Computed values

SnPt₃Te₈ (P3̄m1) / HSE06+D3(BJ) (remark: doubtful: it includes the strain energy of another functional's geometry) / ΔE_f: -0.41 eV atom⁻¹
NbCo₄B₂ (Cmmm), without spin polarization / hybrid DFT (HSE06) / density of states within about 0.2 eV of the Fermi energy: 0.567 states/eV per atom
LaAuCdAs₂ (P3m1) / PET-OMAD-S (machine-learned potential) / elastic stiffness c11: 118.0 GPa / elastic stiffness c12: 46.00 GPa / elastic stiffness c13: 23.02 GPa / elastic stiffness c33: 52.63 GPa / elastic stiffness c44: -4.13 GPa
MgCdZnSnS₄ (I4̄) / DFT (PBEsol) / average volume per atom: 24.3 Å³ per atom